Simulation summary

Within r2SCAN, Co substituting for Mg (CoMg) in magnesium aluminate spinel (1 out of 8) is found to have a total spin moment m$_{s}$ of the cell of 3 μB and a maximum spin magnetic moment on a single atom of 2.519 μB. Within PBEsol, Ag$_{2}$HgGeSOTe$_{2}$ [P1] (remark: doubtful: the cell and its end members may not have kept one structure) is found to have a ΔH$_{mix}$ relative to Ag$_{2}$HgGeS$_{2}$Te$_{2}$ (C2) and Ag$_{2}$HgGeO$_{2}$Te$_{2}$ (C2) of 32.51 meV/atom. Within r2SCAN, a neutral vacant O site (VO) (6-fold site) in Sr$_{2}$MgRhO$_{6}$ [I4/m] (periodic cell with 30 atoms) (remark: not the ground state) is found to have a maximum spin magnetic moment on a single atom of 1.125 μB. Ba$_{3}$Zn$_{2}$Ge$_{4}$ [C2/m] was studied in HSE06 (remark: doubtful: it includes the strain energy of another functional's geometry), where its ΔE$_{f}$ equals -0.57 eV per atom. A (10-10) slab of InPd2Ce [P6_3/mmc] (4.0 Å thick film) was studied in mBEEF (remark: doubtful: it includes the strain energy of another functional's geometry), where its E$_{surf}$ equals 1.21 J/m^2. A neutral Ti-on-Al antisite defect (TiAl) (next to 3 Al, 12 Co and 1 Ti) in TiNbCo$_{8}$Al$_{2}$ [P3m1] (vs. pure elements, 36 atoms/cell) was studied in r2SCAN (remark: doubtful), where its E$_{f}$ equals -0.26 eV. AuHf [P4/nmm] was studied in PBEsol, where its DOS within ~0.2 eV of E$_{F}$ equals 0.496 states/eV per atom and its average band velocity magnitude at E$_{F}$ equals 5.004 10⁵ m/s. B at a substitutional site (BC) in AA-stacked graphite (carbon) (1 out of 36) was studied in r²SCAN+rVV10 (remark: doubtful), where its total spin moment m$_{s}$ of the cell equals 0.188 μB and its maximum spin magnetic moment on a single atom equals 0.015 μB.